Calculated properties

With r2SCAN+rVV10, we obtain for the band of the symmetric Si-C stretch of CH3 bonded to Si (mixed with the symmetric Si-N stretch of NH bonded to two Si; 2 modes per cell) at the reacting site after the step N-H* + SiMe3(NMe2) → N-SiMe2(NMe2)* + CH4 on β-Si$_3$N$_4$(0001) with 6.0 NH$_2$/nm² and 6.0 NH/nm² (1.5 nm² cell) (remark: such values missed their lab check in r2SCAN+rVV10; the product may have lower forms) an ω$_{harm}$ (lowest mode of the band) of 690 cm⁻¹ and a ν̃_harm of the band's highest-wavenumber component of 702 cm⁻¹. Calculations on the band of the bend of OH bonded to Ga (2 modes per cell) at the reacting site before the step Ga-O-H* + HfCl4 → Ga-O-HfCl3* + HCl (earlier: GaMe3 binds at O-H and loses Me as CH4, then H2O replaces the grafted group's Me with OH, releasing CH4 (twice)) on alpha-cristobalite SiO$_2$ (101) surface carrying 4.9 × 10¹⁴ single silanols/cm² (1.6 nm² cell) with r2SCAN+rVV10 (remark: such values missed their lab check in r2SCAN+rVV10) yield an ω$_{harm}$ (lowest mode of the band) of 879 cm⁻¹, a ν̃_harm of the band's highest-wavenumber component of 891 cm⁻¹, a harmonic infrared absorption frequency for surface-normal polarisation of 879 cm⁻¹ and a harmonic wavenumber for an electric field parallel to the surface of 887 cm⁻¹. With r2SCAN+rVV10, we obtain for the band of the rock of GeH3 bonded to Si (mixed with the rock of GeH3 bonded to Ge; motion of the slab's own bonds; 2 modes per cell) at the reacting site after the step Ge2H6(g) → GeH3* + GeH3* (at the two atoms of one dimer (bare Si and bare Ge)) on (2×1) Si(001) with H termination everywhere else (2.4 nm² cell) (remark: the product may have lower forms) an ω$_{harm}$ (lowest mode of the band) of 470 cm⁻¹ and a ν̃_harm of the band's highest-wavenumber component of 474 cm⁻¹. With r2SCAN+rVV10, we obtain for the band of the in-plane vibration of H bonded to three Mo (mixed with the up-and-down vibration of H bonded to three Mo; the 3rd highest in wavenumber of 3 such; 2 modes per cell) at the reacting site after the step SiH3* → SiH2* + H* (earlier: SiH4 dissociates at its bond to H) on clean Mo(110) (1.1 nm² cell) (remark: such values missed their lab check in r2SCAN+rVV10; the product may have lower forms) an ω$_{harm}$ (lowest mode of the band) of 784 cm⁻¹ and a ν̃_harm of the band's highest-wavenumber component of 807 cm⁻¹.